First-principles data

Cu at the Σ7 (0001) twist boundary in hexagonal close-packed Ru, solute concentration at the boundary of 1 atom/1.33 nm² | RPBE (remark: only its sign in r2SCAN was checked against measurements) | Δ(2γ_int) per solute atom in the Rice-Wang model, solute at its most stable site on either fracture surface (negative = embrittling): -0.32 eV
Ti(NH)Cl* → Ti(HCl)N* on N/Ti-terminated TiN(100) | harmonic transition-state theory on rev-vdW-DF2 (remark: this method missed its lab check on barriers; probably too high; no saddle, and the path may rise further; a reactant or product has no intact minimum) | log10 of the forward rate constant in s⁻¹ at 200 °C: -16.7 | log10 of the forward rate constant in s⁻¹ at 300 °C: -11.3 | log10 of the forward rate constant in s⁻¹ at 400 °C: -7.5
low-density amorphous structure of InGaZnO$_{4}$ at 5.24 grams per cubic centimetre, Ga atom (neighbours O at 1.84, 1.88 and 1.91 Å; nearest metal Zn at 2.68 Å; 1.57 Å from the defect) with the most spin in its sphere at an O vacancy (charge +1; the missing O was bonded to 1 In, 1 Ga and 1 Zn; nearest metals Ga at 1.6 Å, Zn at 2.4 Å, In at 3.3 Å, Zn at 3.3 Å and Zn at 3.4 Å) | HSE06 on r²SCAN geometries (remark: a learned potential made the glass; this form is never the stable one in HSE06) | s-orbital spin population in the atom's PAW sphere: 0.136 electrons | p-orbital spin population in the atom's PAW sphere: 0.115 electrons | d-projected spin population within the atomic PAW sphere: 0.010 electrons
adsorbed Al(iPr-MeAMD)(C$_{2}$H$_{5}$)$_{2}$ on CoAl(110) with both Al and Co in the top layer, iPr-amd: N,N'-diisopropylacetamidinate | r²SCAN+rVV10//rev-vdW-DF2 (remark: the same calculation in rev-vdW-DF2 missed its lab check; some starts fell apart, so it may be short-lived; the slab's lower magnetic state isn't used) | chemisorption or physisorption energy (negative if bound): -1.67 eV | formation energy relative to Al(s), CH$_{4}$(g), NH$_{3}$(g) and H$_{2}$(g): 7.73 eV
substitutional As on one Si site 0.6 Å below the Si-terminated C54-TiSi$_{2}$(111) surface, unit cell with a < b < c | rev-vdW-DF2 (remark: this method missed its lab check on pure metals; the clean surface is partly reconstructed) | As-on-Si defect formation energy E$_{f}$ (chemical potentials: gas-phase AsH$_{3}$ − 3/2 H$_{2}$ for As, elemental solid for Si): -1.44 eV | impurity segregation energy, E(this site) − E(same site type 4.4 Å deep): -0.71 eV
α-quartz silicon(IV) oxide (space group P3$_{2}$21), oxygen interstitial ($\mathrm{O_{i}}$), total magnetic moment 1 μB for q = +1 and 0 μB for q = 0, metastable configuration at q = +1 | HISS (remark: this method missed its lab check) | (+/0) donor level above the valence band: 1.68 eV | (+/0) donor level below the conduction band: 7.29 eV
clean (100) surface of silicon with p(2×2) ordering of buckled dimers, surface Si atom (bonded to 3 Si, and to Si of the adsorbate; 0.3 Å below the adsorbate-free surface's top heavy atom) beside reacted SiMeCl3 (split into CH3Cl2Si (on Si) and Cl (on Si)), coverage = 0.85/nm2 | HSE06 ΔSCF on r²SCAN+rVV10 geometries (remark: its lab check passed, but had no case like this; other products may be lower) | binding energy E$_{b}$ of the silicon 2p3/2 level with respect to the vacuum level of the surface without adsorbates (calibrated to one measured line): 104.49 eV | Si 2p3/2 chemical shift referenced to the substrate's own Si 2p3/2 line: 0.20 eV
interstitial H near the interface of monoclinic HfO2(001) on amorphous SiO2, 2.3 Å into the monoclinic HfO2 from interface 2, bonded to 1 O at charge +1, bonded to 2 Hf at charge -1, Fermi level at the VBM of monoclinic HfO2, against H2 molecules | HISS (remark: one site in one model; not checked against measurements) | E^f (q = 0): 2.78 eV
NbCl$_{5}$ on the bare copper (111) surface, molecular adsorbate, areal density 1.14 nm⁻² | rev-vdW-DF2 | shortest Nb-Cu bond length between adsorbate and surface: 2.60 angstrom
amorphous In-Ga-Zn-O (In:Ga:Zn = 1:1:2), In atom (with a share of the trapped electrons; neighbours O at 2.10, 2.10, 2.12 and 2.13 Å; nearest metal In at 2.93 Å; 2.44 Å from the defect) at an O vacancy (charge 0; the missing O was bonded to 2 In and 1 Ga; nearest metals In at 2.0 Å, In at 2.4 Å, Ga at 2.6 Å, Zn at 3.1 Å and In at 3.8 Å) | r2SCAN (remark: a learned potential made the glass) | n$_{s}$(defect) − n$_{s}$(no defect) within the same atom's sphere: 0.05
antipolar orthorhombic Hf$_{0.5}$Zr$_{0.5}$O$_{2}$ (space group Pbca) with substitutional germanium at 6.25% of cation sites and charge-uncompensated vacancies at 1.56% of O sites, cell and ions relaxed to zero stress, single Hf$_{15}$Zr$_{15}$Ge$_{2}$O$_{63}$ SQS cell | r²SCAN+rVV10 | ECN of Ge: 4.5 | average bond length of Ge: 1.974 angstrom | ECN of Hf: 6.7 | average bond length of Hf: 2.129 angstrom | ECN of Zr: 6.7 | average bond length of Zr: 2.143 angstrom
polar orthorhombic (Pca21) ZrO2 with Sc on 6.25% of the cation sites and compensating vacancies on 1.56% of the O sites, (001) film at 0% biaxial strain, one quasi-random Zr30Sc2O63 cell, uniform polarization reversal with oxygen crossing the cation planes, through Pbcm | r2SCAN (remark: not checked against measurements) | ΔE$_{sw}$ (switching barrier): 145.8 meV per formula unit | ΔE between final and initial polarization states, E$_{final}$ − E$_{initial}$, with dopants kept on their original sites: 1.6 meV per formula unit | spontaneous polarization P$_{s}$ (half the switched charge along c): 67.6 μC/cm2